Simulation summary

| compound | space group | system | lab value | theory | ΔH_f [eV/atom] |
|---|---|---|---|---|---|
| c-Zr3N4 | I-43d | - | - | r²SCAN | -1.75 |
| CeNi2 | Fd-3m | - | - | r²SCAN | -0.31 |
| LiOsO4 | P-1 | - | - | r²SCAN | -1.32 |
| CuBr | P42/mnm | no spin | CuBr (cubic, F-43m): formation enthalpy = -105 kJ/mol | r²SCAN | -0.32 |
| Cs2CuAuH6 | I4/mmm | - | - | r²SCAN | -0.16 |
| K2CrReO6 | R3 | - | - | r2SCAN+U | -2.07 |
| LaAsS | Pnma | - | - | HSE06 | -1.85 |
| CdZnB2O5 | Pc | - | - | r²SCAN | -2.08 |
| Cr3Ge5O16 | Imm2 | - | - | r2SCAN+U | -1.95 |
| TiTa2C2 | R-3m | - | - | r²SCAN | -0.85 |
| KAlSi | P4/nmm | - | - | r²SCAN | -0.15 |
| Ba4PbBi2 | I-42d | - | - | r²SCAN | -0.98 |
| SrSe2O5 | P-1 | - | - | r2SCAN+rVV10 | -1.63 |
| SrSe7O15 | Pc | - | - | r2SCAN+rVV10 | -1.01 |
| Ca4VO5 | R-3m | - | - | r2SCAN+U | -3.04 |
| ThTi2N4 | Cmmm | - | - | r²SCAN | -1.60 |
| YbUO4 | P4/mbm | - | - | r²SCAN | -3.63 |
| KPrSiS4 | P21 | - | - | r²SCAN | -1.66 |
| CsCdP | P-6m2 | - | - | r²SCAN | -0.46 |
| ZnBe2MoN4 | I-4 | - | - | r²SCAN | -0.69 |
| CuPtO2 | Pmna | - | - | r²SCAN | -0.67 |
| MgAu2O4 | I41/a | - | - | r²SCAN | -0.97 |
| (C2H4O2)2(Cl2) | P-1 | - | - | r2SCAN+D4 | -0.63 |
| NaSrVO4 | P21/c | - | - | r²SCAN | -2.84 |